Computed values

* SnCa3F2 (Cmcm), Cd_Ca center (4-fold site), 1/12 substitution: r2SCAN meta-GGA substitution energy 2.56 eV
* LaY3O6 (R3), Hf substituting for La, 1 in 4: r2SCAN-L (remark: doubtful: it includes the strain energy of another functional's geometry) substitution energy 1.93 eV
* beta-lead dioxide, Si_Pb center, 1/8 substitution: r2SCAN meta-GGA substitution energy -4.01 eV
* In2AuPt2La3Mg (Amm2), Ge_In center, 1/8 substitution: r2SCAN meta-GGA substitution energy 0.15 eV
* IrO2 (P42/mnm), Ca substituting for Ir, 1 in 8: HSE06 hybrid DFT substitution energy -2.31 eV
* BiSnRb (P6_3mc), Pb_Sn center, 1/8 substitution: r2SCAN meta-GGA substitution energy -0.06 eV
* Cu3AsS4 (I-42m), P_As center, 1/4 substitution: PET-OMAD-S (machine-learned potential) substitution energy -0.63 eV
* M-YTaO4 (C2/c), Ce substituting for Y, 1 in 4: DFT (PBEsol) (remark: doubtful) substitution energy 1.09 eV
* RhMn3La2P4 (P-4m2), Cu_Mn center (site 3 of 3), 1/9 substitution: r2SCAN meta-GGA (remark: doubtful: the cells may be in different spin or electronic states, so their differences needn't come from the stated change) substitution energy -2.39 eV
* Al4W2Sc (I4/mmm), Sn_Al center, 1/16 substitution: HSE06 hybrid DFT (remark: doubtful: it includes the strain energy of another functional's geometry) substitution energy 1.07 eV
* Ga8P5As3 (P3m1), Ge substituting for Ga (site 2 of 8), 1 in 24: PET-OMat-S+D3(BJ) (machine-learned potential) substitution energy 1.17 eV
* Nb5TaAs2P4 (P1), Zr_Ta center, 1/4 substitution: TM (remark: doubtful: it includes the strain energy of another functional's geometry) substitution energy -0.48 eV
* BaNiSnGe2 (I4mm), Ag substituting for Ni, 1 in 5: BEEF-vdW substitution energy 0.27 eV
* Ta4WSe10, Bi substituting for Ta (site 4 of 4) in a sheet, 1 in 8: HSE06 hybrid DFT (remark: doubtful: it includes the strain energy of another functional's geometry) substitution energy 3.75 eV
* HgCu2SiS4 (Pmn2_1), Zr_Hg center, 1/4 substitution: r2SCAN meta-GGA substitution energy -1.69 eV
* InAu2Pd (I-4m2), Mg_In center, 1/8 substitution: PET-MAD-S 1.6 (machine-learned potential) substitution energy -0.86 eV